Computed values

Formula	System	Theory	Remark	Highest filled level relative to the polar Pca21 film's (aligned at the anions) [eV]	Lowest empty level relative to the polar Pca21 film's (aligned at the anions) [eV]
lanthanum-doped ZrO<sub>2</sub>, monoclinic P21/c polymorph, 6.25% cation-site substitution, 1.56% of O sites vacant as compensation	+1% biaxial strain relative to the polar phase's (001) plane, lowest-energy orientation for this phase, one Zr<sub>30</sub>La<sub>2</sub>O<sub>63</sub> SQS cell	HSE06 on r2SCAN+rVV10 geometries	not checked against measurements	-0.06	0.10
polar orthorhombic (Pca21) Hf<sub>0.5</sub>Zr<sub>0.5</sub>O<sub>2</sub> with Y on 12.5% of the cation sites and compensating vacancies on 3.12% of the O sites	+2% biaxial strain relative to the polar phase's (111) plane, lowest-energy orientation for this phase, one Hf<sub>14</sub>Zr<sub>14</sub>Y<sub>4</sub>O<sub>62</sub> SQS cell	HSE06 on r2SCAN+rVV10 geometries	not checked against measurements; the polar phase is strongly distorted; the best-oriented polar phase is strongly distorted	0.00	0.00
non-polar orthorhombic (Pbcn) Hf0.5Zr0.5O2 with Al on 6.25% of the cation sites and Ta on 6.25% of the cation sites	clamped to the polar phase's (001) plane at 0% biaxial strain, in its own lowest orientation, one quasi-random Hf14Zr14Al2Ta2O64 cell	HSE06 on r2SCAN+rVV10 geometries	not checked against measurements	-0.24	-0.02
antipolar o-phase of ZrO<sub>2</sub> with space group P 2_1/b 2_1/c 2_1/a (Pbca)	on a (101) polar-phase template at +3% epitaxial strain, each phase in its own minimum-energy orientation	HSE06 on r2SCAN+rVV10 geometries	not checked against measurements	-0.07	-0.21
barium-doped Hf<sub>0.5</sub>Zr<sub>0.5</sub>O<sub>2</sub>, monoclinic P21/c polymorph, 3.12% cation-site substitution, 1.56% of O sites vacant as compensation	+1% biaxial strain relative to the polar phase's (111) plane, lowest-energy orientation for this phase, one Zr<sub>16</sub>Hf<sub>15</sub>BaO<sub>63</sub> SQS cell	HSE06 on r2SCAN+rVV10 geometries	not checked against measurements	0.00	-0.04
lanthanum-doped Hf<sub>0.5</sub>Zr<sub>0.5</sub>O<sub>2</sub>, monoclinic P21/c polymorph, 12.5% cation-site substitution, 3.12% of O sites vacant as compensation	0% biaxial strain relative to the polar phase's (001) plane, lowest-energy orientation for this phase, one Hf<sub>14</sub>Zr<sub>14</sub>La<sub>4</sub>O<sub>62</sub> SQS cell	HSE06 on r2SCAN+rVV10 geometries	not checked against measurements	-0.02	-0.13
Ce-doped tetragonal Hf<sub>0.5</sub>Zr<sub>0.5</sub>O<sub>2</sub> (P42/nmc) with 12.5% of the cation sites substituted	0% biaxial strain relative to the polar phase's (001) plane, lowest-energy orientation for this phase, one Hf<sub>14</sub>Zr<sub>14</sub>Ce<sub>4</sub>O<sub>64</sub> SQS cell	HSE06 on r2SCAN+rVV10 geometries	not checked against measurements	-0.18	0.04
barium-doped tetragonal Hf<sub>0.5</sub>Zr<sub>0.5</sub>O<sub>2</sub> (space group P42/nmc) with Ba on 6.25% of its cation sites and compensating vacancies on 3.12% of its O sites	-2% biaxial strain relative to the polar phase's (001) plane, lowest-energy orientation for this phase, one Hf<sub>15</sub>Zr<sub>15</sub>Ba<sub>2</sub>O<sub>62</sub> SQS cell	HSE06 on r2SCAN+rVV10 geometries	not checked against measurements; the tetragonal cell is distorted, and is tetragonal only on average	-0.10	0.00
O-deficient monoclinic HfO<sub>2</sub> (P21/c) with 1.56% of O sites vacant and uncompensated	pseudomorphic to the polar phase's (001) plane biaxially strained by 0%, adopting its own minimum-energy orientation, Hf<sub>32</sub>O<sub>63</sub> cell	HSE06 on r2SCAN+rVV10 geometries	not checked against measurements	-0.08	-0.16
Al/Nb co-doped orthorhombic Pbcn HfO<sub>2</sub> with 6.25% Al and 6.25% Nb on the cation sites	-2% biaxial strain relative to the polar phase's (001) plane, lowest-energy orientation for this phase, one Hf<sub>28</sub>Al<sub>2</sub>Nb<sub>2</sub>O<sub>64</sub> SQS cell	HSE06 on r2SCAN+rVV10 geometries	not checked against measurements	-0.33	0.02
scandium-doped tetragonal Hf<sub>0.5</sub>Zr<sub>0.5</sub>O<sub>2</sub> (space group P42/nmc) with Sc on 12.5% of its cation sites and compensating vacancies on 3.12% of its O sites	+2% biaxial strain relative to the polar phase's (111) plane, lowest-energy orientation for this phase, one Hf<sub>14</sub>Zr<sub>14</sub>Sc<sub>4</sub>O<sub>62</sub> SQS cell	HSE06 on r2SCAN+rVV10 geometries	not checked against measurements; the polar phase is strongly distorted; the tetragonal cell is distorted, and is tetragonal only on average	-0.09	0.33
non-polar orthorhombic (Pbcn) HfO2 with La on 6.25% of the cation sites and Ta on 6.25% of the cation sites	clamped to the polar phase's (001) plane at -2% biaxial strain, in its own lowest orientation, one quasi-random Hf28La2Ta2O64 cell	HSE06 on r2SCAN+rVV10 geometries	not checked against measurements	-0.33	0.15
polar orthorhombic (Pca21) ZrO2 with La on 12.5% of the cation sites and compensating vacancies on 3.12% of the O sites	clamped to the polar phase's (001) plane at 0% biaxial strain, in its own lowest orientation, one quasi-random Zr28La4O62 cell	HSE06 on r2SCAN+rVV10 geometries	not checked against measurements; the polar phase is strongly distorted; the best-oriented polar phase is strongly distorted	0.00	0.00